We ran r²SCAN on r²SCAN+rVV10 geometries on a W atom (in Cl4W; bonded to 4 Cl, and to 5 Co of the surface) of reacted WCl6 (split into Cl4W (on Co) and 2 × Cl (on Co)) on pristine cobalt (0001) substrate (coverage 1.19 per nm²) (remark: other products may be lower) and found that its ground-state QTAIM charge of W is 1.47 e, its Bader charge of W with the core hole (hole charge included) is 1.01 e, its m_spin at the W site (ground state) is -0.97 μB, its site-resolved W spin moment after core-hole creation is 1.10 μB and its screening electrons gained by the adsorbate with the core hole (Bader count, which overstates charge transfer) is 1.29.
When a W atom (bonded to O and 4 Cl, and to 2 Rh of the surface) of intact adsorbed WOCl4 on pristine rhodium (111) substrate (coverage 1.01 per nm²) is calculated with r²SCAN on r²SCAN+rVV10 geometries (remark: partly dissociated, with a bond stretched by over 18%; at best metastable, as a reacted form is lower), the ground-state QTAIM charge of W is 2.06 e, the Bader charge of W with the core hole (hole charge included) is 1.63 e and the screening electrons gained by the adsorbate with the core hole (Bader count, which overstates charge transfer) is 1.18.
When an extra W atom in organosilicate glass (SiCOH) with one methyl group to three Si (charge +1, mean over cells' lowest sites) is calculated with r²SCAN (remark: the glass is a bond-switching model), the W Bader charge is 1.61 e and the total magnetisation is 2.3 μB.
We ran r²SCAN on a nitrogen–rhenium defect pair (N_Se–Re_W) in 2H-WSe2 (2H polytype, at the measured lattice, charge 0, atom: W with 1 N at 2.02 Å and 5 Se at 2.54 to 2.55 Å, 2.0 Å from the defect) and found that its W Bader charge q (ground state) is 1.34 e and its defect-induced change in the Bader charge on tungsten is 0.24 e.
When a W atom (bonded to 10 W at 2.59 to 3.18 Å, 1 Si at 2.68 Å and 1 Hf at 3.34 Å; bonded to the added Si; in the electrode's outer plane) at Si on Hf's site (2.0 Å into the monoclinic HfO2(010) from the electrode's outer plane) in a stack of monoclinic HfO2(010) between W(110) electrodes with 5.6 more O per nm² is calculated with r²SCAN (remark: one small model of the interface; includes a wider rearrangement of the stack), the ground-state QTAIM charge of W is -0.02 e.
We ran r²SCAN on an added W atom in organosilicate glass (SiCOH), methyl-to-silicon ratio 2:3 (charge +1, mean over cells) (remark: the glass is a bond-switching model) and found that its q_Bader(W) at the starting point of migration is 1.67 e, its net spin moment at the start of migration is 2 μB, its W nearest-neighbor distance before migration is 1.68 Å and its E_strain of the glass (initial state of migration) is 7.80 eV.
When a surface W atom (bonded to 10 W, and to Cl and Ta of the adsorbate; 0.1 Å above the adsorbate-free surface's top heavy atom; one of 2 alike) beside intact adsorbed TaCl5 on bare W(110) (coverage 0.88 per nm²) is calculated with r²SCAN on r²SCAN+rVV10 geometries (remark: partly dissociated, with a bond stretched by over 18%; at best metastable, as a reacted form is lower), the ground-state QTAIM charge of W is 0.17 e and the Bader charge of W with the core hole (hole charge included) is -0.42 e.
When a W atom (in F5W; bonded to 5 F, and to 2 Ge of the surface) of reacted WF6 (split into F5W (on Ge and Si) and F (on Si)) on bare Si0.5Ge0.5(100) slab with surface dimers buckled in a p(2 × 2) pattern (coverage 0.82 per nm²) is calculated with r²SCAN on r²SCAN+rVV10 geometries (remark: one random arrangement of the alloy; other products may be lower; less sure, as electrons probably drifted into a level that the hole pulls down), the Bader charge of W with the core hole (hole charge included) is 2.23 e and the screening electrons gained by the adsorbate with the core hole (Bader count, which overstates charge transfer) is 1.06.